Computed values

AM05 gives a (112̄0)-oriented rhombohedral GaCuPdLa surface (R3m, No. 160) (8.7-Å-thick slab) (remark: doubtful: it includes the strain energy of another functional's geometry) a γ_surf of 1.31 J m-2. MACE-MPA-0 (machine-learned potential) gives the (001) surface plane of barite (barium sulfate) (7.1-Å-thick slab) a γ_surf of 0.38 J m-2. HSE06 hybrid DFT gives a (110)-oriented tetragonal Au₄Ta surface (I4/mmm, No. 139) (8.2-Å-thick slab) (remark: doubtful: it includes the strain energy of another functional's geometry) a γ_surf of 1.41 J m-2. HSE06 hybrid DFT gives the (010) surface of Mg2SiO4 (Fddd) (11.6 Å film) a γ_surf of 0.84 J m-2. PET-OMat-S (machine-learned potential) predicts that a (110)-oriented cubic TcCs₂Br₆ surface (Fm3̄m, No. 225) (7.4-Å-thick slab) has a γ_surf of 0.05 J m-2. HSE06 hybrid DFT gives the (100) surface of NbMoO4 (I-4m2) (7.9 Å film) (remark: doubtful: it includes the strain energy of another functional's geometry) a γ_surf of 1.17 J m-2. r2SCAN meta-GGA gives a (110)-oriented cubic RuHfSb surface (F4̄3m, No. 216) (17.7-Å-thick slab) a γ_surf of 1.55 J m-2. r2SCAN meta-GGA gives a (112̄0)-oriented trigonal NiCoFeMn surface (P3m1, No. 156) (4.9-Å-thick slab) (remark: doubtful) a γ_surf of 1.86 J m-2.